| formula | case | method | remark | result |
|---|---|---|---|---|
| gaseous WHCl5 | name: pentachlorohydridotungsten | G0W0@ωB97X-D3(BJ)//ωB97X-D3(BJ) | not checked against measurements | negative of the energy of occupied level 7 relative to vacuum, counted from the highest, degenerate levels grouped 14.7 eV; negative of the energy of occupied level 8 relative to vacuum, counted from the highest, degenerate levels grouped 15.0 eV; negative of the energy of occupied level 9 relative to vacuum, counted from the highest, degenerate levels grouped 15.5 eV; negative of the energy of occupied level 10 relative to vacuum, counted from the highest, degenerate levels grouped 25.1 eV; negative of the energy of occupied level 11 relative to vacuum, counted from the highest, degenerate levels grouped 25.6 eV; negative of the energy of occupied level 12 relative to vacuum, counted from the highest, degenerate levels grouped 26.1 eV |
| gaseous SnH2(NMe2) | name: (dimethylamido)dihydridotin | G0W0@ωB97X-D3(BJ)//ωB97X-D3(BJ) | not checked against measurements | negative of the energy of occupied level 7 relative to vacuum, counted from the highest, degenerate levels grouped 11.6 eV; negative of the energy of occupied level 8 relative to vacuum, counted from the highest, degenerate levels grouped 13.2 eV; negative of the energy of occupied level 9 relative to vacuum, counted from the highest, degenerate levels grouped 14.0 eV; negative of the energy of occupied level 10 relative to vacuum, counted from the highest, degenerate levels grouped 14.7 eV; negative of the energy of occupied level 11 relative to vacuum, counted from the highest, degenerate levels grouped 15.0 eV; negative of the energy of occupied level 12 relative to vacuum, counted from the highest, degenerate levels grouped 15.2 eV |
| gaseous RuH(PF3) | name: hydrido(trifluorophosphine)ruthenium | G0W0@ωB97X-D3(BJ)//ωB97X-D3(BJ) | not checked against measurements | negative of the energy of occupied level 7 relative to vacuum, counted from the highest, degenerate levels grouped 11.5 eV; negative of the energy of occupied level 8 relative to vacuum, counted from the highest, degenerate levels grouped 12.9 eV; negative of the energy of occupied level 9 relative to vacuum, counted from the highest, degenerate levels grouped 15.1 eV; negative of the energy of occupied level 10 relative to vacuum, counted from the highest, degenerate levels grouped 15.6 eV; negative of the energy of occupied level 11 relative to vacuum, counted from the highest, degenerate levels grouped 16.7 eV; negative of the energy of occupied level 12 relative to vacuum, counted from the highest, degenerate levels grouped 17.9 eV |
| gaseous Ta(NtBu)(NMe2)3 | name: (tert-butylimido)tris(dimethylamido)tantalum | G0W0@ωB97X-D3(BJ)//ωB97X-D3(BJ) | not checked against measurements | negative of the energy of occupied level 7 relative to vacuum, counted from the highest, degenerate levels grouped 11.9 eV; negative of the energy of occupied level 8 relative to vacuum, counted from the highest, degenerate levels grouped 12.8 eV; negative of the energy of occupied level 9 relative to vacuum, counted from the highest, degenerate levels grouped 12.8 eV; negative of the energy of occupied level 10 relative to vacuum, counted from the highest, degenerate levels grouped 13.0 eV; negative of the energy of occupied level 11 relative to vacuum, counted from the highest, degenerate levels grouped 13.6 eV; negative of the energy of occupied level 12 relative to vacuum, counted from the highest, degenerate levels grouped 14.9 eV |
| gaseous C6F6 | name: hexafluorobenzene | G0W0@ωB97X-D3(BJ)//ωB97X-D3(BJ) | - | negative of the energy of occupied level 7 relative to vacuum, counted from the highest, degenerate levels grouped 17.8 eV; negative of the energy of occupied level 8 relative to vacuum, counted from the highest, degenerate levels grouped 18.4 eV; negative of the energy of occupied level 9 relative to vacuum, counted from the highest, degenerate levels grouped 18.9 eV |
| gaseous Ir(iPr-amd)(CO)2 | name: dicarbonyl(N,N'-diisopropylacetamidinato)iridium | G0W0@ωB97X-D3(BJ)//ωB97X-D3(BJ) | not checked against measurements | negative of the energy of occupied level 7 relative to vacuum, counted from the highest, degenerate levels grouped 11.2 eV; negative of the energy of occupied level 8 relative to vacuum, counted from the highest, degenerate levels grouped 11.8 eV; negative of the energy of occupied level 9 relative to vacuum, counted from the highest, degenerate levels grouped 12.3 eV; negative of the energy of occupied level 10 relative to vacuum, counted from the highest, degenerate levels grouped 12.6 eV; negative of the energy of occupied level 11 relative to vacuum, counted from the highest, degenerate levels grouped 12.9 eV; negative of the energy of occupied level 12 relative to vacuum, counted from the highest, degenerate levels grouped 13.1 eV |
| gaseous SbHF | name: fluorohydridoantimony | G0W0@ωB97X-D3(BJ)//ωB97X-D3(BJ) | not checked against measurements | negative of the energy of occupied level 7 relative to vacuum, counted from the highest, degenerate levels grouped 14.8 eV; negative of the energy of occupied level 8 relative to vacuum, counted from the highest, degenerate levels grouped 18.3 eV; negative of the energy of occupied level 9 relative to vacuum, counted from the highest, degenerate levels grouped 19.0 eV; negative of the energy of occupied level 10 relative to vacuum, counted from the highest, degenerate levels grouped 35.4 eV |
| gaseous CHF=CF | name: 1,2-difluorovinyl radical | G0W0@ωB97X-D3(BJ)//ωB97X-D3(BJ) | not checked against measurements | negative of the energy of occupied level 7 relative to vacuum, counted from the highest, degenerate levels grouped 18.0 eV; negative of the energy of occupied level 8 relative to vacuum, counted from the highest, degenerate levels grouped 18.4 eV; negative of the energy of occupied level 9 relative to vacuum, counted from the highest, degenerate levels grouped 19.0 eV; negative of the energy of occupied level 10 relative to vacuum, counted from the highest, degenerate levels grouped 19.3 eV; negative of the energy of occupied level 11 relative to vacuum, counted from the highest, degenerate levels grouped 21.4 eV; negative of the energy of occupied level 12 relative to vacuum, counted from the highest, degenerate levels grouped 25.2 eV |
| gaseous CuClBr | name: bromochlorocopper | G0W0@ωB97X-D3(BJ)//ωB97X-D3(BJ) | not checked against measurements | negative of the energy of occupied level 7 relative to vacuum, counted from the highest, degenerate levels grouped 12.1 eV; negative of the energy of occupied level 8 relative to vacuum, counted from the highest, degenerate levels grouped 12.2 eV; negative of the energy of occupied level 9 relative to vacuum, counted from the highest, degenerate levels grouped 12.3 eV; negative of the energy of occupied level 10 relative to vacuum, counted from the highest, degenerate levels grouped 12.4 eV; negative of the energy of occupied level 11 relative to vacuum, counted from the highest, degenerate levels grouped 12.4 eV; negative of the energy of occupied level 12 relative to vacuum, counted from the highest, degenerate levels grouped 13.4 eV |
| gaseous MoCp | name: (cyclopentadienyl)molybdenum | G0W0@ωB97X-D3(BJ)//ωB97X-D3(BJ) | not checked against measurements | negative of the energy of occupied level 7 relative to vacuum, counted from the highest, degenerate levels grouped 12.9 eV; negative of the energy of occupied level 8 relative to vacuum, counted from the highest, degenerate levels grouped 13.2 eV; negative of the energy of occupied level 9 relative to vacuum, counted from the highest, degenerate levels grouped 13.2 eV; negative of the energy of occupied level 10 relative to vacuum, counted from the highest, degenerate levels grouped 13.5 eV; negative of the energy of occupied level 11 relative to vacuum, counted from the highest, degenerate levels grouped 17.3 eV; negative of the energy of occupied level 12 relative to vacuum, counted from the highest, degenerate levels grouped 17.8 eV |
| gaseous AsFBr | name: bromofluoroarsenic | G0W0@ωB97X-D3(BJ)//ωB97X-D3(BJ) | not checked against measurements | negative of the energy of occupied level 7 relative to vacuum, counted from the highest, degenerate levels grouped 15.2 eV; negative of the energy of occupied level 8 relative to vacuum, counted from the highest, degenerate levels grouped 15.4 eV; negative of the energy of occupied level 9 relative to vacuum, counted from the highest, degenerate levels grouped 15.7 eV; negative of the energy of occupied level 10 relative to vacuum, counted from the highest, degenerate levels grouped 15.8 eV; negative of the energy of occupied level 11 relative to vacuum, counted from the highest, degenerate levels grouped 19.7 eV; negative of the energy of occupied level 12 relative to vacuum, counted from the highest, degenerate levels grouped 20.3 eV |
| gaseous SiEt(OMe) | name: ethyl(methoxo)silicon | G0W0@ωB97X-D3(BJ)//ωB97X-D3(BJ) | - | negative of the energy of occupied level 7 relative to vacuum, counted from the highest, degenerate levels grouped 14.3 eV; negative of the energy of occupied level 8 relative to vacuum, counted from the highest, degenerate levels grouped 15.1 eV; negative of the energy of occupied level 9 relative to vacuum, counted from the highest, degenerate levels grouped 15.8 eV; negative of the energy of occupied level 10 relative to vacuum, counted from the highest, degenerate levels grouped 17.3 eV |
| gaseous NHCl2 | name: dichloroamine | G0W0@ωB97X-D3(BJ)//ωB97X-D3(BJ) | not checked against measurements | negative of the energy of occupied level 7 relative to vacuum, counted from the highest, degenerate levels grouped 23.5 eV; negative of the energy of occupied level 8 relative to vacuum, counted from the highest, degenerate levels grouped 26.3 eV; negative of the energy of occupied level 9 relative to vacuum, counted from the highest, degenerate levels grouped 30.7 eV |
| gaseous TaF3Cl2 | name: dichlorotrifluorotantalum | G0W0@ωB97X-D3(BJ)//ωB97X-D3(BJ) | not checked against measurements | negative of the energy of occupied level 7 relative to vacuum, counted from the highest, degenerate levels grouped 15.1 eV; negative of the energy of occupied level 8 relative to vacuum, counted from the highest, degenerate levels grouped 15.5 eV; negative of the energy of occupied level 9 relative to vacuum, counted from the highest, degenerate levels grouped 15.5 eV; negative of the energy of occupied level 10 relative to vacuum, counted from the highest, degenerate levels grouped 16.4 eV; negative of the energy of occupied level 11 relative to vacuum, counted from the highest, degenerate levels grouped 16.6 eV; negative of the energy of occupied level 12 relative to vacuum, counted from the highest, degenerate levels grouped 17.3 eV |
| gaseous Mo(vinyl)F5 | name: pentafluoro(vinyl)molybdenum | G0W0@ωB97X-D3(BJ)//ωB97X-D3(BJ) | not checked against measurements | negative of the energy of occupied level 7 relative to vacuum, counted from the highest, degenerate levels grouped 15.8 eV; negative of the energy of occupied level 8 relative to vacuum, counted from the highest, degenerate levels grouped 15.9 eV; negative of the energy of occupied level 9 relative to vacuum, counted from the highest, degenerate levels grouped 16.1 eV; negative of the energy of occupied level 10 relative to vacuum, counted from the highest, degenerate levels grouped 16.9 eV; negative of the energy of occupied level 11 relative to vacuum, counted from the highest, degenerate levels grouped 17.4 eV; negative of the energy of occupied level 12 relative to vacuum, counted from the highest, degenerate levels grouped 17.7 eV |
| gaseous SiF2(NH3) | name: amminedifluorosilicon | G0W0@ωB97X-D3(BJ)//ωB97X-D3(BJ) | - | negative of the energy of occupied level 7 relative to vacuum, counted from the highest, degenerate levels grouped 16.2 eV; negative of the energy of occupied level 8 relative to vacuum, counted from the highest, degenerate levels grouped 18.3 eV; negative of the energy of occupied level 9 relative to vacuum, counted from the highest, degenerate levels grouped 18.9 eV |
| gaseous SbEt2 | name: diethylantimony | G0W0@ωB97X-D3(BJ)//ωB97X-D3(BJ) | not checked against measurements | negative of the energy of occupied level 7 relative to vacuum, counted from the highest, degenerate levels grouped 14.0 eV; negative of the energy of occupied level 8 relative to vacuum, counted from the highest, degenerate levels grouped 14.4 eV; negative of the energy of occupied level 9 relative to vacuum, counted from the highest, degenerate levels grouped 15.1 eV; negative of the energy of occupied level 10 relative to vacuum, counted from the highest, degenerate levels grouped 15.6 eV; negative of the energy of occupied level 11 relative to vacuum, counted from the highest, degenerate levels grouped 16.1 eV; negative of the energy of occupied level 12 relative to vacuum, counted from the highest, degenerate levels grouped 16.7 eV |
| gaseous HCOOMe | name: methyl formate | G0W0@ωB97X-D3(BJ)//ωB97X-D3(BJ) | - | negative of the energy of occupied level 7 relative to vacuum, counted from the highest, degenerate levels grouped 16.9 eV; negative of the energy of occupied level 8 relative to vacuum, counted from the highest, degenerate levels grouped 18.4 eV |
| gaseous PS2 | name: phosphorus disulfide | G0W0@ωB97X-D3(BJ)//ωB97X-D3(BJ) | not checked against measurements | negative of the energy of occupied level 7 relative to vacuum, counted from the highest, degenerate levels grouped 13.4 eV; negative of the energy of occupied level 8 relative to vacuum, counted from the highest, degenerate levels grouped 13.9 eV; negative of the energy of occupied level 9 relative to vacuum, counted from the highest, degenerate levels grouped 16.6 eV; negative of the energy of occupied level 10 relative to vacuum, counted from the highest, degenerate levels grouped 17.3 eV; negative of the energy of occupied level 11 relative to vacuum, counted from the highest, degenerate levels grouped 22.4 eV; negative of the energy of occupied level 12 relative to vacuum, counted from the highest, degenerate levels grouped 24.5 eV |
| gaseous As(CF3) | name: (trifluoromethyl)arsenic | G0W0@ωB97X-D3(BJ)//ωB97X-D3(BJ) | not checked against measurements | negative of the energy of occupied level 7 relative to vacuum, counted from the highest, degenerate levels grouped 16.9 eV; negative of the energy of occupied level 8 relative to vacuum, counted from the highest, degenerate levels grouped 18.0 eV; negative of the energy of occupied level 9 relative to vacuum, counted from the highest, degenerate levels grouped 20.2 eV; negative of the energy of occupied level 10 relative to vacuum, counted from the highest, degenerate levels grouped 20.5 eV; negative of the energy of occupied level 11 relative to vacuum, counted from the highest, degenerate levels grouped 21.5 eV; negative of the energy of occupied level 12 relative to vacuum, counted from the highest, degenerate levels grouped 23.6 eV |
| gaseous BH(OtBu) | name: (tert-butoxo)hydridoboron | G0W0@ωB97X-D3(BJ)//ωB97X-D3(BJ) | not checked against measurements | negative of the energy of occupied level 7 relative to vacuum, counted from the highest, degenerate levels grouped 13.5 eV; negative of the energy of occupied level 8 relative to vacuum, counted from the highest, degenerate levels grouped 13.6 eV; negative of the energy of occupied level 9 relative to vacuum, counted from the highest, degenerate levels grouped 13.8 eV; negative of the energy of occupied level 10 relative to vacuum, counted from the highest, degenerate levels grouped 14.6 eV; negative of the energy of occupied level 11 relative to vacuum, counted from the highest, degenerate levels grouped 14.9 eV; negative of the energy of occupied level 12 relative to vacuum, counted from the highest, degenerate levels grouped 15.2 eV |
| gaseous NHiPr | name: isopropylaminyl radical | G0W0@ωB97X-D3(BJ)//ωB97X-D3(BJ) | not checked against measurements | negative of the energy of occupied level 7 relative to vacuum, counted from the highest, degenerate levels grouped 14.9 eV; negative of the energy of occupied level 8 relative to vacuum, counted from the highest, degenerate levels grouped 15.6 eV; negative of the energy of occupied level 9 relative to vacuum, counted from the highest, degenerate levels grouped 16.8 eV; negative of the energy of occupied level 10 relative to vacuum, counted from the highest, degenerate levels grouped 19.2 eV; negative of the energy of occupied level 11 relative to vacuum, counted from the highest, degenerate levels grouped 22.7 eV; negative of the energy of occupied level 12 relative to vacuum, counted from the highest, degenerate levels grouped 23.7 eV |
| gaseous SiH2MeCl | name: chloro(methyl)silane | G0W0@ωB97X-D3(BJ)//ωB97X-D3(BJ) | - | negative of the energy of occupied level 7 relative to vacuum, counted from the highest, degenerate levels grouped 17.8 eV |
| gaseous V(OH)(OEt)3 | name: triethoxo(hydroxo)vanadium | G0W0@ωB97X-D3(BJ)//ωB97X-D3(BJ) | not checked against measurements | negative of the energy of occupied level 7 relative to vacuum, counted from the highest, degenerate levels grouped 12.2 eV; negative of the energy of occupied level 8 relative to vacuum, counted from the highest, degenerate levels grouped 13.4 eV; negative of the energy of occupied level 9 relative to vacuum, counted from the highest, degenerate levels grouped 13.7 eV; negative of the energy of occupied level 10 relative to vacuum, counted from the highest, degenerate levels grouped 14.2 eV; negative of the energy of occupied level 11 relative to vacuum, counted from the highest, degenerate levels grouped 14.5 eV; negative of the energy of occupied level 12 relative to vacuum, counted from the highest, degenerate levels grouped 15.6 eV |